GeS (P42/mnm); r2SCAN; energy offset between the first and second valence bands 0.00 eV
V3Se4 (P63/m, no. 176); HSE06; theoretical Eg 1.0 eV
V2Cr2GaSe8 (Imm2, no. 44); r2SCAN; magnitude of CQ(Cr) 4.36 MHz; highest-frequency Cr NQR line 2.26 MHz; principal component of the electric field gradient at the vanadium site 1.16 ×10²¹ V/m²; asymmetry parameter of the electric field gradient at V 0.27; magnitude of CQ(V) 1.46 MHz; highest-frequency V NQR line 0.311 MHz
CoSrN3 (Cmcm, no. 63); r2SCAN; average QTAIM atomic volume of Sr 17.4 Å3; average QTAIM atomic volume of Co 10.6 Å3; average QTAIM atomic volume of N 13.2 Å3
Mo2ScO7F (P2/c, no. 13); r2SCAN; electron effective mass m* 1.50 m_0
SnBiTlTe3 (P21/m, no. 11); r2SCAN+rVV10; theoretical Eg 0.5 eV
Zn15Nd2Ge2 (R-3m, no. 166); r2SCAN; bare Drude plasma energy 4.13 eV; lowest plasmon energy 13.38 eV; plasmonic quality factor −ε1/ε2 at 633 nm 0.05; αs (opaque sample) 34 %; light transmittance τv of a 10 nm layer 12 %; width of the hyperbolic region 0.00 eV
In2PdIr (P4/mmm, no. 123); r2SCAN; width of the hyperbolic region 0.00 eV; mean interband ε″ (800–2500 nm) 14
NbP4O12 (C2/c); r2SCAN; theoretical Eg 0.9 eV
C2H5O6P (P21/c, no. 14); r2SCAN+rVV10; heat of formation -1.2 eV per atom
Zn3Cu3Ni5 (P1, no. 1); r2SCAN; small-sphere absorption in water over the 400–700 nm range 19 μm²/μm³; small-sphere absorption in water over the 700–1350 nm range 4.9 μm²/μm³
MgAgF3 (R-3c, no. 167); r2SCAN; n(Ag 4d) per atom summed over filled states 10; Ag 4d-band center vs. VBM (occupied states) -0.42 eV; n(F 2p) per atom summed over filled states 5.8; F 2p-band center vs. VBM (occupied states) -3.51 eV